| crystal | symmetry | system | theory | remark | isotropic ⁴³Ca hyperfine coupling a [MHz] | anisotropic ⁴³Ca hyperfine constant b (A∥ = a + 2b) [MHz] |
|---|---|---|---|---|---|---|
| β-Ga2O3 | C2/m, #12 | Ca_Ga-Al_Ga pair, charge 0, spin 1/2, on the Ga site with 6 O at a mean 2.00 Å and the Ga site with 6 O at a mean 2.00 Å, about C1 symmetry, nucleus: Ca with 6 O at 2.14 to 2.32 Å, part of the defect, 2.32 Å from the atom with the most spin | r2SCAN on HSE06 geometries | the isotropic part lacks core polarization | 2.97 | -0.10 |